Simulation summary

- InGaZnO4 (amorphous, quench rate = 270 K/ps), O atom (bonded to 2 In and 1 Ga; 3.10 Å from the defect) at an O vacancy (charge 0; the missing O was bonded to 1 In, 1 Ga and 1 Zn; nearest metals Zn at 1.3 Å, Ga at 2.0 Å, In at 2.4 Å, Ga at 3.2 Å and Ga at 3.5 Å): r²SCAN (remark: such values missed their lab check; a learned potential made the glass) quadrupole coupling C_Q of ¹⁷O 4.54 MHz, field-gradient asymmetry η 0.30
- amorphous SiO2 with 4.1 OH per nm², reaction O-[C6H15Si]* + MoCl5 → O-MoCl4* + [C6H15Si]Cl at a full inhibitor layer of butyl(dimethylamino)dimethylsilane (bound by SiMe2(nBu)(NMe2) + H* → SiC6H15* + C2H7N; 2.1 per nm²), 1.45 nm² cell: r2SCAN+rVV10 (remark: not checked against measurements; an unconfirmed saddle; one patch of a glass that a learned potential made; the slab has a lower form) transition-state energy (relative to the separated reactants) 1.64 eV, activation barrier (from the adsorbed state) 2.31 eV
- a stack of GeO2 on Ge(001) (model 2), interface 1: TASK (remark: one small model of the interface; the same calculation in HSE06 missed its lab check) valence band offset (VBM of Ge less that of amorphous GeO2) 2.81 eV, conduction band offset (CBM of amorphous GeO2 less that of Ge) 1.70 eV
- monoclinic HfO2 in P21/c, interstitial N, net spin 0 μB at charge +1 and 1 μB at charge 0, in a metastable form at charge 0: DD-r2SCAN (remark: depends on the cell's size) mass-weighted displacement ΔQ between the charge states (+1/0) 2.31 amu^½ Å, largest displacement of an atom between the charge states (+1/0) 0.20 Å
- atomic O adsorbed on Mo(110) precovered with 1.1 C6H6 per nm², 1.75 nm² cell: RPBE//rev-vdW-DF2 (remark: the same calculation in rev-vdW-DF2 missed its lab check on clean surfaces; the clean surface's cell may differ in width) change in adsorption energy from the clean surface (positive if weaker) -0.01 eV
- reaction Ru(acac)2(CO)2(g) + 2 SiH4(g) → Ru(s) + 2 SiH3OC(CH3)(CHC(CH3)(O))(g) + 1/2 C2H4(g) + CO2(g), acac: acetylacetonate: ωB97M(2) with measured sublimation enthalpies (remark: the same calculation in ωB97M-V missed its lab check) reaction enthalpy at 298 K -0.65 eV
- dimerized Si(100)-(2×1) surface saturated with one H atom per dimer atom, reaction Si-H* + Ru(tmm)(CO)3 → Si-Ru(CO)3(tmm·H)* (Ru(tmm)(CO)3 = tricarbonyl(trimethylenemethane)ruthenium) at a full inhibitor layer of butylphosphonic acid (bound by BuPO3H2 + H* → PC4H10O3* + H2; 5.1 per nm²), less one molecule per cell,, A = 1.18 nm², P = 10 Pa: transition-state theory on HSE06-D3(BJ)//r2SCAN+rVV10 (remark: not checked against measurements; a surface atom is drawn up, over an unknown barrier; from a constrained structure, not a true saddle; other bonds change too; the final products' energy is unknown; with estimated vibrations) log10 of the net rate per site in s⁻¹, ignoring competing reactions (150 °C) -68.3, log10 of the net rate per site in s⁻¹, ignoring competing reactions (250 °C) -55.1, log10 of the net rate per site in s⁻¹, ignoring competing reactions (350 °C) -46.1
- loss of one H atom from adsorbed CH3CH(CH3)NCCH2 to the Ni/Si-terminated NiSi(111) surface, leaving CH3C(CH3)NCCH2* and H*: harmonic transition-state theory on optB88-vdW//rev-vdW-DF2 (remark: the same calculation in rev-vdW-DF2 missed its lab check on barriers) log10 of the forward rate constant in s⁻¹ (200 °C) 3.9, log10 of the forward rate constant in s⁻¹ (300 °C) 5.6, log10 of the forward rate constant in s⁻¹ (400 °C) 6.7, log10 of the backward rate constant in s⁻¹ (300 °C, per site at unit coverages) 6.1, log10 of the reaction probability per collision from the gas (300 °C) 0.0